Simulation summary

crystal; theory; oxygen coverage [ML]
oxygen on Re(0001), after 1000 L of O2 at 250 K; kinetic Monte Carlo on r2SCAN (VASP); 0.76
O/W(110) (1000 L O₂ at 250 K); kinetic Monte Carlo on r2SCAN (our DFT code); 1
O/Ru(0001) (10 L O₂ at 300 K); kinetic Monte Carlo on PET-MAD (a learned potential); 0.76
O/Rh(111) (30 L O₂ at 200 K); kinetic Monte Carlo on PET-MAD (a learned potential); 0.86